{"compound": "alpha-quartz SiO₂", "space_group": "P3₂21", "system": "nearest-neighbor Zr_Si–N_O pair, in its lowest form at each charge", "method": "HSE06", "remark": "depends on the cell's size; not checked against measurements", "strain derivative of the defect formation energy, dE_f/dε, for biaxial tension in the (001) plane, q = +1, EF at the VBM [meV/%]": -95, "minimum ∂E_form/∂ε over orientations, uniaxial tension along [100] with lateral relaxation, charge state +1, Fermi level at Ev [meV/%]": -113, "maximum strain derivative of the defect formation energy over orientations, uniaxial tension along [100], charge state +1, Fermi level at the VBM [meV/%]": 48}
{"compound": "4H-SiC", "space_group": "P63mc", "system": "F on C's site next to Ga on Si's site, 4H polytype, charge 0, on the Si site with 4 C at 1.89 to 1.90 Å and the C site with 4 Si at 1.89 Å, atom: F with 1 Si at 1.66 Å and 1 Ga at 2.07 Å, part of the defect", "method": "HSE06 ΔSCF on r2SCAN geometries", "remark": "such values missed their lab check, which had only other elements", "F 1s core-level binding energy shift relative to substitutional F on the C site in charge state +1 [eV]": -1.11}
{"compound": "interstitial O in a non-crystalline In-Ga-Zn mixed oxide (In:Ga:Zn = 1:1:2 by moles of metal)", "system": "at a site where it rests at charge 0 as a peroxide ion, with O bonded to Ga at 1.89 Å, Ga at 1.97 Å, and O bonded to Zn at 2.10 Å, In at 2.14 Å", "method": "HISS", "remark": "a learned potential made the glass; not checked against measurements, and a related check on crystals missed; a single hole may be bound too weakly; one site in one model; includes a lasting rearrangement of the glass; a lower form of another sort isn't counted", "effective correlation energy U [eV]": -0.86}
{"compound": "bare W(110)", "system": "C atom (in C2H6N; bonded to 3 H and N; one of 4 alike) of the adsorbed product of the step Ti(NMe2)3* → Ti(NMe2)2* + NMe2* (earlier: Ti(NMe2)4 dissociates at its bond to NMe2), coverage 0.88 per nm²", "method": "PBEsol ΔSCF on r2SCAN+rVV10 geometries", "remark": "not checked against measurements; the product may have lower forms", "core-level C 1s binding-energy shift (relative to C bonded to 3 H and N in gaseous Ti(NMe2)4, a mean over 8 such atoms, after adding the adsorbate-free surface's work function) [eV]": -0.56}
{"compound": "reaction Sc(N(CH3)2)3* → Sc(N(CH3)2)2* + N(CH3)2* on Al/Sc-terminated Al3Sc(111) precovered with 6.9 CH3 per nm²", "system": "2.03 nm² cell", "method": "r2SCAN+rVV10//rev-vdW-DF2", "remark": "the same calculation in rev-vdW-DF2 missed its lab check on clean surfaces' barriers; getting through the layer probably has a higher barrier; it binds differently on the clean surface", "ΔETS relative to the clean surface (gas-phase reference for both) [eV]": 1.56}
{"compound": "amorphous gallium-zinc oxide (1:5 Ga:Zn)", "system": "Zn atom (bonded to 5 O; to 4 O without the defect; 2.80 Å from the defect) at interstitial H (charge -1; as a hydroxyl; nearest metals Zn at 2.4 Å, Zn at 2.5 Å, Zn at 2.5 Å, Zn at 2.8 Å and Zn at 3.1 Å)", "method": "HSE06 on r2SCAN geometries", "remark": "such values missed their lab check; a learned potential made the glass; it may ionize in a larger cell; metals trap two of the electrons, and in HSE06 such forms are almost never as stable as charge +1", "zinc-67 quadrupolar coupling C_Q [MHz]": -15.4}
{"compound": "β-ZrF₄(100) carrying one extra ZrF₄ formula unit", "system": "ligand transfer F* + Si(CH3)4 → CH3* + SiF(CH3)3, which hands CH3 to the added Zr atom (originally bonded to 6 F), 1.54 nm² cell", "method": "r2SCAN+rVV10", "remark": "this method missed its lab check on barriers; a lower path may exist", "E(TS) − E(adsorbed state) [eV]": 1.53, "energy of the TS referenced to the separated reactants [eV]": 1.07, "ETS − E_products(ads) [eV]": 1.20, "overall energy barrier, desorption included (largest energy rise from any state to any later state) [eV]": 1.53}
{"compound": "bare amorphous HfO2", "system": "surface Hf atom (bonded to 5 O, and to O of the adsorbate; 1.9 Å below the adsorbate-free surface's top heavy atom) beside reacted H2O (split into OH (on Hf) and H (on O)), coverage 0.84 per nm²", "method": "r2SCAN ΔSCF on r2SCAN+rVV10 geometries", "remark": "its lab check passed, but had no case like this; one small patch, and a learned potential made the glass; other products may be lower; less sure for a transition metal in a compound", "ΔEB(Hf 4f7/2) relative to the substrate line [eV]": -0.10, "initial-state Hf 4f7/2 chemical shift referenced to the substrate signal [eV]": -0.26, "final-state term of ΔEB(Hf 4f7/2) relative to the substrate peak [eV]": 0.16}